Relaxed structures from a DFT study of these cases:
- C on Si's site with added H near the interface of HfO2 on Si(001)
- C on Si's site near the interface of HfO2 on Si(001)

They can include metastable forms and reference structures, such as a clean host or a free molecule. Learned potentials proposed many of the starting structures, and made any amorphous part.

A periodic cell (CH5Hf39O90Si103, charge +1), relaxed in r2SCAN:
238
Lattice="10.8885 0 0 0 10.8885 0 -0.3885 -0.5417 31.6355" pbc="T T T"
O 1.299 9.348 0.161
O 1.175 4.153 0.278
Si 7.623 8.387 0.406
Si 0.141 10.491 0.408
Si 5.337 10.707 0.428
Si 2.392 3.085 0.556
Si 10.853 5.198 0.65
Si 7.413 3.183 0.749
Si 5.806 4.982 0.731
Si 2.361 8.223 0.702
Si 1.212 1.326 1.686
Si 9.301 9.496 1.709
Si 6.495 1.345 1.854
Si 9.277 4.041 1.923
Si 3.95 4.123 1.946
Si 6.664 6.805 1.908
Si 3.896 9.512 1.885
Si 1.106 6.757 1.986
Si 7.977 -0.004 3.124
Si 10.694 2.618 3.149
Si 2.52 0.029 3.187
Si 5.249 8.138 3.238
Si 10.595 8.166 3.221
Si 5.184 2.671 3.308
Si 2.554 5.456 3.29
Si 8.021 5.481 3.304
Si 1.151 4.03 4.542
Si 1.123 9.542 4.539
Si 6.625 9.533 4.541
Si 9.317 1.327 4.551
Si 6.598 4.085 4.598
Si 3.876 6.825 4.638
Si 3.829 1.329 4.652
Si 9.341 6.819 4.673
Si 5.247 -0.032 5.942
Si 10.657 -0.013 5.938
Si 7.975 2.71 5.932
Si 10.719 5.413 5.944
Si 2.484 8.187 5.94
Si 2.472 2.71 5.977
Si 5.232 5.444 5.976
Si 7.941 8.188 5.962
Si 1.101 1.355 7.327
Si 6.593 1.354 7.299
Si 3.853 4.078 7.321
Si 9.339 4.073 7.304
Si 1.16 6.793 7.319
Si 6.587 6.834 7.327
Si 3.867 9.511 7.31
Si 9.302 9.531 7.326
Si 2.498 -0.004 8.638
Si 7.973 5.459 8.632
Si 7.937 0.002 8.688
Si 5.223 2.712 8.663
Si 10.661 2.723 8.719
Si 2.511 5.44 8.702
Si 5.208 8.161 8.713
Si 10.662 8.153 8.662
Si 3.833 1.35 10.015
Si 6.601 4.115 9.974
Si 9.31 6.796 10.037
Si 1.149 9.521 9.997
Si 9.261 1.376 10.069
Si 1.165 4.075 10.088
Si 3.878 6.767 10.089
Si 6.554 9.561 10.075
Si 10.687 0.01 11.346
Si 5.176 0.064 11.441
Si 7.877 2.779 11.401
Si 5.254 5.367 11.432
Si 10.671 5.443 11.417
Si 7.9 8.133 11.377
Si 2.5 8.172 11.375
Si 2.551 2.703 11.452
Si 9.272 9.554 12.622
Si 1.21 6.775 12.74
Si 1.129 1.352 12.771
Si 6.351 1.633 12.807
Si 9.268 4.102 12.771
Si 6.564 6.765 12.796
Si 3.82 9.533 12.768
Si 4.065 3.885 12.877
Si 7.866 0.157 13.823
C 5.204 2.736 14.037
Si 10.636 8.171 13.985
Si 10.659 2.751 14.111
Si 2.667 5.371 14.086
Si 5.166 8.142 14.113
Si 2.535 0.066 14.161
Si 7.865 5.358 14.198
Si 6.62 9.639 15.149
Si 9.182 1.368 15.319
Si 4.127 1.575 15.264
Si 6.295 3.822 15.335
Si 1.178 4.135 15.43
Si 9.363 6.764 15.437
Si 1.106 9.489 15.427
Si 3.86 6.794 15.599
Si 8.043 8.384 16.432
Si 10.29 -0.252 16.544
Si 5.475 0.109 16.656
Si 7.543 2.343 16.702
Si 2.742 2.901 16.664
Si 0.28 5.901 16.705
Si 1.925 7.661 16.652
Si 5.105 5.265 16.973
O 9.146 9.505 17.18
O 6.598 1.129 17.344
O 6.886 7.713 17.324
O 3.71 4.182 17.544
H 8.118 3.136 17.823
O 4.75 10.089 17.811
O 10.581 0.416 18.019
O 2.27 2.095 17.985
H 2.125 8.035 18.071
H 3.138 4.624 18.217
O 0.055 5.4 18.228
O 5.716 5.659 18.43
Hf 5.998 7.952 19.102
Hf 9.277 10.191 19.296
Hf 1.043 1.369 19.416
O 7.772 8.922 19.415
O 3.933 7.85 19.548
O 1.693 10.265 19.518
Hf 3.699 9.993 19.633
O 10.64 2.819 19.759
O 8.629 6.1 19.828
O 8.147 0.863 19.862
O 4.398 1.032 19.98
O 6.071 2.971 20.029
Hf 10.178 4.825 19.965
O 10.166 8.701 20.297
Hf 4.085 3.106 20.373
O 2.607 4.524 20.36
Hf 6.91 4.883 20.474
O 5.538 9.652 20.507
O 8.586 3.738 20.688
O 6.573 7.032 20.73
O 10.544 0.35 20.761
Hf 6.329 0.774 20.776
O 2.167 1.982 21.016
O 4.902 5.008 21.108
Hf 3.381 6.587 21.141
Hf 8.449 7.804 21.158
Hf 9.263 1.958 21.386
O 0.454 5.258 21.507
Hf 0.911 9.557 21.464
O 1.585 7.62 21.575
O 2.991 10.04 21.598
O 7.621 9.899 21.876
O 7.353 1.872 22.181
O 4.145 2.817 22.334
Hf 1.701 3.772 22.261
O 4.48 7.639 22.311
O 9.216 6.309 22.394
O -0.17 2.805 22.542
O 6.99 4.896 22.515
O 5.28 0.37 22.63
Hf 3.233 0.789 22.759
O 10.233 8.715 22.836
Hf 5.739 9.082 22.792
O 3.077 5.386 22.912
Hf 0.228 6.743 22.996
O 1.14 -0.255 23.238
O 7.484 7.942 23.212
Hf 5.099 4.517 23.274
O 9.298 0.735 23.367
O 2.08 2.236 23.649
Hf 8.67 9.736 23.71
O 0.909 5.013 24.048
Hf 7.917 5.995 24.02
Hf 0.262 1.458 24.091
Hf 6.821 1.464 24.103
O 1.692 7.702 24.338
O 6.095 3.246 24.441
O 6.736 10.33 24.448
O 3.351 -0.302 24.49
O 5.799 5.991 24.511
O 9.989 6.641 24.828
O 5.03 8.57 24.753
Hf 2.665 5.961 24.953
O 3.736 4.22 25.098
O 8.604 4.411 25.213
Hf 1.7 9.541 25.29
O 0.311 2.842 25.539
O 5.147 1.32 25.566
O 8.055 1.495 25.743
O 8.934 9.601 25.69
O 0.78 0.379 25.787
Hf 10.57 4.782 25.771
O 7.71 7.043 25.831
Hf 4.827 10.256 25.912
Hf 5.735 7.238 26.118
Hf 4.425 2.97 26.437
O 1.464 5.645 26.544
O 3.712 6.819 26.476
Hf 9.471 7.755 26.576
O 0.41 8.681 26.736
Hf 7.836 3.274 26.834
O 3.099 9.473 26.793
O 5.976 4.178 26.909
O 6.272 9.176 27.051
Hf 8.062 -0.158 27.303
O 9.816 3.363 27.348
Hf 0.525 1.81 27.367
O 2.555 2.68 27.354
O 9.94 5.972 27.504
O 4.54 0.31 27.936
O 9.865 0.48 27.859
O 7.124 1.672 27.985
Hf 2.395 6.668 28.127
O 6.179 6.716 28.122
O 8.951 8.886 28.208
O 1.473 0.211 28.555
O 7.871 4.296 28.737
O 3.726 5.274 28.667
Hf -0.031 9.712 28.721
O 4.78 2.931 28.78
Hf 3.164 9.928 28.832
Hf 5.906 4.872 28.898
Hf 10.131 4.611 29.021
O 1.678 8.462 29.015
O 0.571 2.968 29.089
O 6.98 -0.464 29.189
Hf 2.545 3.618 29.169
O 1.249 5.364 29.177
O 4.395 8.401 29.215
Hf 6.383 8.464 29.196
Hf 5.689 1.147 29.282
O 7.492 7.357 30.517
O 10.212 10.261 30.519
O 4.425 -0.06 30.62
O 2.787 2.444 30.766
O 5.369 4.865 30.803
H 7.221 2.295 30.898
O 9.786 5.129 30.899
H 2.631 6.995 31.19
O 6.07 9.018 31.58

A periodic cell (CH5Hf39O90Si103, charge +1), relaxed in r2SCAN:
238
Lattice="10.8885 0 0 0 10.8885 0 -0.3885 -0.5417 31.6355" pbc="T T T"
O 1.323 9.359 0.156
O 1.198 4.168 0.264
Si 7.635 8.389 0.394
Si 0.154 10.49 0.41
Si 5.352 10.713 0.426
Si 2.4 3.083 0.556
Si 10.864 5.198 0.647
Si 7.432 3.184 0.744
Si 5.821 4.981 0.727
Si 2.381 8.228 0.698
Si 1.226 1.327 1.689
Si 9.318 9.492 1.707
Si 6.517 1.346 1.853
Si 9.297 4.038 1.925
Si 3.968 4.118 1.942
Si 6.684 6.805 1.901
Si 3.918 9.513 1.885
Si 1.124 6.758 1.979
Si 8.001 -0.004 3.124
Si 2.545 0.031 3.188
Si 10.717 2.62 3.156
Si 5.275 8.14 3.238
Si 10.619 8.167 3.221
Si 5.208 2.672 3.309
Si 2.576 5.457 3.285
Si 8.045 5.485 3.302
Si 1.181 4.03 4.548
Si 1.151 9.542 4.54
Si 6.654 9.532 4.544
Si 9.345 1.324 4.555
Si 6.626 4.086 4.598
Si 3.904 6.823 4.636
Si 3.858 1.328 4.655
Si 9.369 6.818 4.674
Si 5.279 -0.032 5.947
Si 10.69 -0.012 5.943
Si 8.007 2.711 5.934
Si 10.75 5.415 5.949
Si 2.516 8.187 5.941
Si 2.506 2.711 5.984
Si 5.264 5.446 5.977
Si 7.974 8.188 5.967
Si 1.135 1.353 7.334
Si 6.63 1.355 7.305
Si 3.893 4.077 7.329
Si 9.373 4.071 7.309
Si 1.197 6.793 7.324
Si 6.622 6.832 7.332
Si 3.901 9.508 7.316
Si 9.34 9.53 7.332
Si 2.537 -0.005 8.646
Si 8.009 5.456 8.638
Si 7.978 0.005 8.694
Si 5.268 2.713 8.675
Si 10.699 2.726 8.727
Si 2.554 5.441 8.706
Si 5.246 8.16 8.721
Si 10.704 8.155 8.671
Si 3.877 1.348 10.023
Si 6.649 4.112 9.996
Si 9.353 6.791 10.037
Si 1.196 9.518 10.012
Si 9.304 1.377 10.081
Si 1.215 4.074 10.093
Si 3.924 6.76 10.1
Si 6.594 9.564 10.078
Si 10.738 0.018 11.357
Si 7.93 2.779 11.428
Si 10.724 5.445 11.418
Si 7.94 8.129 11.371
Si 2.553 8.168 11.39
Si 5.221 0.067 11.452
Si 2.605 2.706 11.463
Si 5.295 5.359 11.455
Si 9.315 9.55 12.609
Si 1.192 1.356 12.785
Si 6.383 1.643 12.829
Si 9.346 4.103 12.785
Si 1.263 6.765 12.751
Si 6.614 6.768 12.801
Si 3.875 9.53 12.785
Si 4.107 3.876 12.916
Si 7.902 0.149 13.802
Si 10.688 8.179 13.971
C 5.249 2.731 14.087
Si -0.13 2.772 14.143
Si 2.705 5.362 14.124
Si 5.212 8.129 14.136
Si 2.601 0.072 14.177
Si 7.928 5.36 14.186
Si 6.684 9.631 15.153
Si 9.254 1.352 15.263
Si 4.155 1.557 15.344
Si 6.361 3.869 15.347
Si 9.437 6.759 15.413
Si 1.167 9.488 15.415
Si 1.291 4.102 15.536
Si 3.916 6.771 15.629
Si 8.137 8.387 16.406
Si 10.357 -0.24 16.513
Si 7.632 2.346 16.623
Si 1.975 7.664 16.646
Si 5.563 0.078 16.703
Si 0.338 5.906 16.702
Si 2.945 2.992 16.845
Si 5.102 5.22 17.041
O 9.217 9.523 17.171
O 6.668 1.167 17.341
O 7.013 7.751 17.349
O 3.951 4.113 17.585
H 8.23 3.107 17.763
O 4.948 10.009 17.926
O 10.606 0.486 17.979
H 2.138 8.077 18.058
O 2.466 2.196 18.212
O 0.026 5.469 18.234
O 5.769 5.815 18.433
H 6.446 2.642 19.004
Hf 5.955 8.012 19.01
Hf 9.25 10.263 19.236
Hf 1.013 1.418 19.407
O 7.667 9.105 19.429
O 3.876 7.872 19.544
O 1.676 10.312 19.516
O 5.989 3.25 19.598
Hf 3.67 10.009 19.668
O 8.095 0.935 19.836
O 10.612 2.876 19.77
O 8.622 6.222 19.821
Hf 10.138 4.887 19.938
O 4.54 1.021 20.001
Hf 3.953 3.128 20.216
O 10.111 8.773 20.239
Hf 6.871 5.073 20.39
O 2.484 4.493 20.455
O 8.484 3.806 20.575
O 10.486 0.409 20.738
O 6.544 7.143 20.71
O 5.409 9.543 20.657
Hf 6.375 0.485 20.869
O 2.159 1.952 21.008
O 4.837 4.991 20.977
Hf 3.298 6.565 21.084
Hf 8.431 7.882 21.155
Hf 9.183 2.04 21.332
Hf 0.851 9.59 21.446
O 0.368 5.293 21.516
O 1.522 7.65 21.55
O 2.94 10.073 21.608
O 7.557 9.915 21.894
O 7.256 1.89 22.099
O 4.161 2.816 22.214
Hf 1.634 3.792 22.263
O 4.402 7.54 22.325
O 6.907 4.985 22.438
O 9.141 6.35 22.388
O -0.247 2.819 22.534
O 5.259 0.332 22.693
Hf 3.233 0.835 22.74
O 10.127 8.73 22.771
Hf 5.64 8.978 22.831
O 3.036 5.366 22.89
Hf 0.164 6.768 22.992
O 1.049 -0.273 23.241
Hf 5.055 4.512 23.2
O 7.42 7.964 23.231
O 9.183 0.765 23.375
O 2.035 2.238 23.619
Hf 8.601 9.748 23.752
O 0.863 5.027 24.029
Hf 7.852 5.998 24.01
Hf 0.2 1.455 24.064
Hf 6.796 1.474 24.068
O 6.101 3.266 24.335
O 1.645 7.711 24.322
O 3.296 -0.265 24.49
O 5.747 5.99 24.501
O 6.697 10.334 24.501
O 9.943 6.653 24.818
O 4.942 8.57 24.759
Hf 2.633 5.958 24.926
O 3.702 4.208 25.075
O 8.56 4.421 25.192
Hf 1.664 9.552 25.282
O 5.114 1.367 25.544
O 0.267 2.841 25.513
O 8.004 1.506 25.743
O 8.927 9.611 25.699
O 0.722 0.382 25.771
Hf 10.527 4.782 25.754
O 7.664 7.056 25.821
Hf 4.799 10.29 25.896
Hf 5.687 7.235 26.121
Hf 4.357 2.976 26.45
O 1.424 5.638 26.517
O 3.665 6.809 26.466
Hf 9.433 7.75 26.579
O 0.377 8.671 26.732
Hf 7.793 3.279 26.822
O 3.073 9.479 26.781
O 5.931 4.173 26.883
O 6.226 9.177 27.038
Hf 8.02 -0.144 27.3
O 9.777 3.366 27.327
Hf 0.477 1.811 27.352
O 2.494 2.688 27.356
O 9.9 5.968 27.491
O 4.506 0.33 27.916
O 9.824 0.482 27.86
O 7.099 1.686 27.993
Hf 2.336 6.657 28.105
O 6.132 6.716 28.115
O 8.909 8.885 28.206
O 1.439 0.209 28.534
O 7.83 4.306 28.722
O 3.672 5.272 28.664
Hf -0.062 9.714 28.714
O 4.738 2.938 28.766
Hf 3.137 9.924 28.811
Hf 5.857 4.869 28.886
Hf 10.076 4.604 29.016
O 1.655 8.458 28.998
O 0.513 2.96 29.088
O 6.946 -0.455 29.17
Hf 2.483 3.618 29.177
O 1.193 5.36 29.158
O 4.388 8.43 29.225
Hf 6.372 8.469 29.192
Hf 5.651 1.157 29.277
O 7.494 7.36 30.502
O 10.21 10.251 30.52
O 4.43 -0.043 30.625
O 2.773 2.431 30.752
O 5.364 4.862 30.796
H 7.233 2.296 30.891
O 9.774 5.117 30.901
H 2.645 7.004 31.179
O 6.084 9.025 31.567

A periodic cell (CH5Hf39O90Si103, charge +1), relaxed in HSE06:
238
Lattice="10.8885 0 0 0 10.8885 0 -0.3885 -0.5417 31.6355" pbc="T T T"
O 1.326 9.368 0.185
O 1.188 4.164 0.301
Si 7.632 8.404 0.417
Si 0.157 10.497 0.421
Si 5.359 10.725 0.447
Si 2.395 3.088 0.58
Si 5.823 4.984 0.748
Si 10.861 5.201 0.662
Si 2.379 8.239 0.731
Si 7.43 3.193 0.786
Si 1.22 1.333 1.709
Si 9.318 9.503 1.723
Si 6.514 1.353 1.884
Si 9.295 4.051 1.949
Si 6.679 6.815 1.916
Si 3.918 9.527 1.905
Si 3.966 4.124 1.96
Si 1.118 6.763 1.997
Si 8.002 0.003 3.143
Si 2.54 0.041 3.205
Si 10.714 2.627 3.171
Si 10.612 8.173 3.235
Si 5.201 2.679 3.328
Si 2.573 5.463 3.299
Si 8.038 5.496 3.316
Si 5.27 8.148 3.252
Si 1.146 9.548 4.55
Si 9.341 1.333 4.569
Si 1.178 4.037 4.558
Si 6.621 4.094 4.607
Si 3.898 6.831 4.647
Si 6.651 9.538 4.556
Si 3.851 1.336 4.672
Si 9.362 6.828 4.688
Si 8 2.719 5.94
Si 2.509 8.194 5.947
Si 5.274 -0.026 5.955
Si 10.685 -0.006 5.95
Si 2.498 2.719 5.994
Si 10.745 5.421 5.955
Si 5.258 5.453 5.984
Si 7.967 8.196 5.977
Si 1.128 1.359 7.339
Si 6.623 1.362 7.307
Si 3.887 4.084 7.333
Si 9.367 4.078 7.312
Si 1.19 6.799 7.327
Si 6.613 6.839 7.336
Si 3.895 9.513 7.319
Si 9.334 9.538 7.337
Si 2.53 0 8.645
Si 8.002 5.462 8.637
Si 7.97 0.012 8.694
Si 5.261 2.719 8.675
Si 10.69 2.731 8.729
Si 2.546 5.447 8.706
Si 5.238 8.166 8.722
Si 10.696 8.16 8.67
Si 3.869 1.352 10.018
Si 6.641 4.119 9.991
Si 9.345 6.796 10.033
Si 1.187 9.524 10.007
Si 9.294 1.383 10.079
Si 1.206 4.078 10.088
Si 3.915 6.766 10.098
Si 6.586 9.572 10.074
Si 10.728 0.022 11.348
Si 5.212 0.073 11.446
Si 7.919 2.785 11.42
Si 5.287 5.363 11.446
Si 10.714 5.449 11.409
Si 7.931 8.134 11.361
Si 2.543 8.174 11.381
Si 2.595 2.708 11.453
Si 9.303 9.555 12.597
Si 1.254 6.769 12.739
Si 1.182 1.359 12.773
Si 6.369 1.652 12.819
Si 9.337 4.107 12.774
Si 6.605 6.774 12.787
Si 3.865 9.534 12.773
Si 4.099 3.876 12.9
Si 7.89 0.155 13.786
Si 10.676 8.181 13.955
C 5.237 2.737 14.066
Si -0.14 2.774 14.127
Si 2.695 5.363 14.099
Si 5.202 8.133 14.119
Si 2.592 0.077 14.16
Si 7.915 5.364 14.167
Si 6.671 9.638 15.137
Si 9.244 1.353 15.246
Si 4.148 1.568 15.316
Si 6.343 3.874 15.319
Si 9.423 6.764 15.392
Si 1.154 9.488 15.392
Si 1.282 4.108 15.509
Si 3.903 6.767 15.599
Si 8.125 8.395 16.388
Si 10.346 -0.241 16.499
Si 7.614 2.351 16.59
Si 1.964 7.659 16.611
Si 5.548 0.092 16.68
Si 0.323 5.905 16.676
Si 2.934 2.997 16.816
Si 5.088 5.222 17.018
O 9.208 9.524 17.156
O 6.652 1.18 17.312
O 7.002 7.774 17.336
O 3.94 4.114 17.551
H 8.209 3.114 17.727
O 4.925 10.04 17.905
O 10.606 0.471 17.968
H 2.149 8.066 18.022
O 2.443 2.191 18.168
O 0.004 5.46 18.203
O 5.756 5.819 18.405
H 6.424 2.662 18.978
Hf 5.961 8 19.009
Hf 9.258 10.249 19.229
Hf 1.02 1.413 19.389
O 7.686 9.075 19.435
O 3.881 7.879 19.538
O 1.686 10.315 19.507
O 5.987 3.255 19.596
Hf 3.681 10.014 19.66
O 8.099 0.908 19.842
O 10.616 2.866 19.764
O 8.629 6.208 19.835
Hf 10.144 4.876 19.919
O 4.548 1.026 20.014
Hf 3.961 3.132 20.236
O 10.118 8.77 20.244
Hf 6.88 5.062 20.403
O 2.497 4.505 20.464
O 8.494 3.794 20.563
O 5.424 9.543 20.638
O 10.497 0.404 20.721
O 6.55 7.125 20.699
Hf 6.378 0.482 20.878
O 2.17 1.966 20.988
O 4.848 4.986 20.99
Hf 3.308 6.569 21.088
Hf 8.432 7.875 21.154
Hf 9.193 2.03 21.32
Hf 0.857 9.587 21.438
O 0.362 5.288 21.507
O 1.526 7.646 21.552
O 2.942 10.077 21.596
O 7.552 9.905 21.903
O 7.273 1.875 22.107
O 4.166 2.814 22.222
Hf 1.631 3.797 22.259
O 4.41 7.547 22.322
O 6.916 4.974 22.446
O 9.145 6.354 22.399
O -0.243 2.809 22.526
O 5.259 0.323 22.692
Hf 3.231 0.829 22.735
O 10.136 8.729 22.772
Hf 5.646 8.979 22.839
O 3.043 5.37 22.892
Hf 0.165 6.767 22.99
O 1.067 -0.27 23.231
Hf 5.059 4.511 23.208
O 7.425 7.959 23.23
O 9.203 0.748 23.377
O 2.035 2.237 23.603
Hf 8.604 9.741 23.751
O 0.87 5.028 24.026
Hf 7.859 5.994 24.017
Hf 0.208 1.452 24.058
Hf 6.791 1.469 24.075
O 6.093 3.257 24.342
O 1.644 7.706 24.325
O 3.306 -0.274 24.486
O 5.762 5.985 24.506
O 6.7 10.33 24.496
O 9.948 6.642 24.822
O 4.957 8.562 24.766
Hf 2.634 5.957 24.925
O 3.711 4.214 25.075
O 8.567 4.415 25.203
Hf 1.672 9.551 25.279
O 0.271 2.833 25.512
O 5.115 1.359 25.555
O 7.998 1.498 25.747
O 8.923 9.597 25.699
O 0.734 0.381 25.762
Hf 10.533 4.775 25.756
O 7.672 7.049 25.826
Hf 4.807 10.281 25.897
Hf 5.698 7.227 26.13
Hf 4.364 2.977 26.447
O 1.432 5.633 26.516
O 3.67 6.802 26.466
Hf 9.445 7.744 26.577
O 0.379 8.678 26.727
Hf 7.806 3.269 26.836
O 3.08 9.479 26.776
O 5.942 4.154 26.898
O 6.228 9.162 27.042
Hf 8.037 -0.154 27.306
Hf 0.492 1.804 27.348
O 9.793 3.365 27.329
O 2.509 2.68 27.359
O 9.915 5.962 27.493
O 4.523 0.309 27.924
O 9.842 0.473 27.857
O 7.124 1.673 28.008
Hf 2.345 6.638 28.103
O 6.134 6.704 28.128
O 8.929 8.883 28.203
O 1.45 0.198 28.532
O 7.839 4.296 28.724
O 3.683 5.253 28.665
Hf -0.051 9.709 28.716
O 4.748 2.92 28.774
Hf 3.145 9.913 28.801
Hf 5.862 4.851 28.899
Hf 10.09 4.597 29.019
O 1.667 8.444 28.985
O 0.527 2.953 29.081
O 6.958 -0.47 29.166
Hf 2.493 3.604 29.185
O 1.209 5.343 29.16
O 4.396 8.433 29.239
Hf 6.374 8.46 29.199
Hf 5.668 1.139 29.279
O 7.488 7.376 30.527
O 10.23 10.246 30.527
O 4.456 -0.031 30.643
O 2.761 2.441 30.776
O 5.377 4.838 30.811
H 7.235 2.3 30.936
O 9.79 5.105 30.905
H 2.643 7.016 31.213
O 6.087 9.038 31.599

A periodic cell (CH5Hf39O90Si103, net moment 1 μB), relaxed in HSE06:
238
Lattice="10.8885 0 0 0 10.8885 0 -0.3885 -0.5417 31.6355" pbc="T T T"
O 6.539 9.628 0.029
O 1.387 9.404 0.18
O 1.221 4.184 0.317
Si 7.671 8.432 0.42
Si 0.193 10.506 0.409
Si 5.436 10.781 0.497
Si 2.424 3.1 0.579
Si 5.869 4.997 0.741
Si 0.003 5.222 0.664
Si 2.438 8.271 0.721
Si 7.488 3.216 0.79
Si 1.251 1.347 1.703
Si 9.369 9.514 1.725
Si 6.589 1.391 1.922
Si 4.012 4.136 1.947
Si 6.721 6.833 1.91
Si 3.97 9.558 1.907
Si 9.338 4.074 1.963
Si 1.169 6.79 1.978
Si 8.067 0.023 3.151
Si 2.579 0.06 3.199
Si 10.757 2.644 3.172
Si 5.315 8.168 3.247
Si 10.666 8.191 3.227
Si 5.253 2.713 3.331
Si 2.622 5.484 3.279
Si 8.079 5.521 3.316
Si 1.229 4.059 4.542
Si 1.19 9.566 4.544
Si 6.7 9.559 4.545
Si 9.395 1.351 4.577
Si 6.666 4.123 4.61
Si 3.943 6.849 4.637
Si 3.898 1.362 4.653
Si 9.411 6.85 4.677
Si 5.32 0.002 5.932
Si 8.044 2.74 5.934
Si 10.794 5.441 5.936
Si 2.552 8.211 5.937
Si 10.735 0.009 5.951
Si 2.552 2.742 5.975
Si 5.302 5.478 5.979
Si 8.018 8.22 5.962
Si 1.19 1.378 7.316
Si 6.667 1.379 7.296
Si 3.934 4.102 7.321
Si 9.42 4.099 7.292
Si 1.232 6.816 7.315
Si 6.661 6.869 7.317
Si 3.937 9.548 7.29
Si 9.377 9.553 7.332
Si 2.573 0.018 8.635
Si 8.056 5.491 8.606
Si 8.012 0.027 8.682
Si 5.302 2.733 8.663
Si 10.755 2.748 8.691
Si 2.589 5.462 8.689
Si 5.283 8.213 8.681
Si 10.738 8.174 8.664
Si 6.699 4.144 9.945
Si 3.908 1.367 10.011
Si 9.374 1.394 10.03
Si 3.954 6.824 10.036
Si 9.385 6.811 10.028
Si 1.226 9.542 9.998
Si 1.255 4.082 10.07
Si 6.616 9.595 10.063
Si -0.119 0.036 11.347
Si 8.027 2.813 11.336
Si 5.348 5.45 11.344
Si 7.965 8.161 11.345
Si 5.251 0.098 11.447
Si -0.123 5.451 11.387
Si 2.582 8.19 11.363
Si 2.64 2.723 11.452
Si 9.32 9.579 12.595
Si 6.494 1.708 12.71
Si 1.289 6.774 12.717
Si 1.212 1.369 12.791
Si 4.176 4 12.768
Si 9.4 4.106 12.756
Si 6.653 6.784 12.766
Si 3.903 9.528 12.773
Si 7.908 0.177 13.801
C 5.443 2.956 13.81
Si 10.641 8.122 13.915
Si 2.733 5.368 14.069
Si 7.979 5.369 14.137
Si 5.22 8.101 14.109
Si 2.476 -0.082 14.16
Si -0.137 2.749 14.155
H 4.79 2.27 14.386
Si 6.663 9.629 15.113
Si 6.434 3.907 15.236
Si 9.231 1.346 15.314
Si 9.442 6.739 15.38
Si 1.055 9.378 15.382
Si 1.328 4.092 15.476
Si 3.919 6.74 15.606
Si 3.578 0.94 15.937
Si 8.106 8.353 16.372
Si 10.307 10.594 16.542
Si 7.52 2.309 16.616
Si 1.967 7.614 16.619
Si 0.331 5.854 16.684
Si 5.504 -0.096 16.772
Si 2.85 2.945 16.914
Si 5.143 5.144 16.953
O 6.522 1.126 17.236
O 6.972 7.647 17.248
O 9.153 9.483 17.171
O 4.043 3.973 17.439
H 8.059 3.063 17.779
O 10.589 0.382 18.014
H 2.159 8.065 18.014
O 5.087 9.793 18.017
O -0.03 5.378 18.183
O 2.338 2.449 18.391
O 5.789 5.654 18.376
Hf 5.971 7.934 18.956
Hf 9.204 10.188 19.293
O 7.698 8.924 19.38
Hf 0.988 1.357 19.457
O 3.908 7.833 19.549
O 1.668 10.263 19.544
Hf 3.674 9.941 19.724
O 10.554 2.789 19.768
O 8.578 6.101 19.835
O 8.056 0.85 19.854
O 4.297 1.012 19.914
Hf 10.108 4.813 19.933
O 5.93 2.954 20.04
Hf 3.893 3.129 20.2
O 10.079 8.713 20.312
Hf 6.809 4.901 20.399
O 2.451 4.537 20.5
O 8.488 3.732 20.61
O 6.495 7.05 20.666
O 5.469 9.698 20.65
O 10.469 0.342 20.761
Hf 6.219 0.869 20.761
O 4.792 5.019 20.998
O 2.061 1.932 21.073
Hf 3.329 6.579 21.122
Hf 8.336 7.797 21.141
Hf 9.195 1.973 21.351
O 0.306 5.241 21.532
Hf 0.836 9.544 21.472
O 1.502 7.612 21.564
O 2.933 10.033 21.638
O 7.613 9.857 21.874
O 7.307 1.897 22.164
O 4.005 2.863 22.232
Hf 1.636 3.786 22.287
O 4.421 7.629 22.306
O 9.118 6.342 22.415
O -0.249 2.786 22.545
O 6.878 4.931 22.455
O 5.222 0.466 22.639
Hf 3.171 0.846 22.738
Hf 5.673 9.093 22.746
O 3.032 5.41 22.925
O 10.192 8.719 22.866
Hf 0.14 6.74 22.987
Hf 5.009 4.503 23.198
O 7.381 7.93 23.215
O 1.068 -0.268 23.255
O 9.209 0.728 23.394
O 2.012 2.232 23.676
Hf 8.602 9.719 23.695
O 0.853 5.018 24.046
Hf 7.813 5.981 24.002
Hf 0.185 1.451 24.081
Hf 6.768 1.466 24.075
O 1.627 7.698 24.338
O 5.99 3.227 24.359
O 6.648 10.33 24.417
O 3.293 -0.275 24.486
O 5.716 5.963 24.504
O 9.919 6.623 24.83
O 4.95 8.559 24.751
Hf 2.608 5.96 24.933
O 3.659 4.209 25.085
O 8.531 4.396 25.204
Hf 1.644 9.555 25.24
O 0.224 2.83 25.535
O 5.117 1.328 25.586
O 8.841 9.586 25.69
O 0.722 0.379 25.784
O 7.971 1.49 25.756
Hf 10.494 4.775 25.759
O 7.636 7.019 25.827
Hf 4.792 10.256 25.871
Hf 5.662 7.229 26.094
Hf 4.354 2.969 26.417
O 1.396 5.619 26.526
O 3.644 6.791 26.486
Hf 9.401 7.75 26.553
O 0.334 8.692 26.713
Hf 7.782 3.268 26.844
O 3.057 9.452 26.758
O 5.919 4.155 26.894
O 6.215 9.171 27.036
Hf 8.009 -0.146 27.294
Hf 0.47 1.803 27.354
O 2.489 2.67 27.354
O 9.762 3.364 27.35
O 9.888 5.968 27.5
O 4.488 0.302 27.931
O 9.821 0.464 27.858
O 7.115 1.689 28.021
Hf 2.292 6.61 28.094
O 6.085 6.721 28.126
O 8.898 8.873 28.204
O 1.427 0.187 28.542
O 7.811 4.318 28.729
O 3.649 5.261 28.694
Hf -0.082 9.696 28.689
Hf 3.107 9.89 28.737
O 4.72 2.928 28.767
Hf 5.83 4.864 28.881
Hf 10.061 4.6 29.019
O 1.644 8.416 28.96
O 0.507 2.946 29.09
O 6.949 -0.456 29.156
Hf 2.478 3.592 29.173
O 1.177 5.328 29.173
Hf 6.387 8.475 29.176
Hf 5.635 1.141 29.268
O 4.424 8.525 29.324
O 7.501 7.407 30.528
O 10.232 10.225 30.524
O 4.555 0.083 30.74
O 2.763 2.438 30.771
O 5.399 4.847 30.81
O 9.79 5.105 30.919
H 7.319 2.314 30.957
H 2.7 7.047 31.206
